Computed values

| crystal | space group | case | functional | density of states within about 0.4 eV of the Fermi level [states/eV per atom] |
|---|---|---|---|---|
| D024 TiPt3 | P63/mmc | - | MS0 | 0.474 |
| ZrTiPt2Si2 | Pmc21 | substitutional Cu impurity at the Pt site (next to 2 Pt, 4 Si, 4 Ti and 2 Zr), on 1 of 8 sublattice sites | LDA | 0.448 |
| SrIr2Zn | R-3m | neutral Sr interstitial, 32-atom cell | r2SCAN | 0.625 |
| MgZrRh | P4/nmm | - | LDA | 0.624 |